1. GaN(0001) with adsorbed H, neutral Sc atom on Ga's site, H coverage of 3/4 monolayer, surface supercell of 1.05 nm²: HSE06-D3(BJ)//r2SCAN+rVV10 (remark: r2SCAN+rVV10 missed its lab check) segregation energy from the fifth atomic layer to the top atomic layer (a covered site) (negative if favourable) 0.86 eV, segregation energy from the fifth atomic layer to the top atomic layer (a threefold site) (negative if favourable) -0.22 eV, relative energy of the impurity in the third vs. the fifth atomic layer (negative if the third is more stable) 0.07 eV